Calculated properties

| crystal | space group | functional | formation enthalpy [eV atom⁻¹] |
|---|---|---|---|
| Hf1 O4 Zr1 | #59 | DFT-r2SCAN | -3.83 |
| Ga3 Ta2 | #83 | PET-MAD-S 1.6 (machine-learned potential) | -0.21 |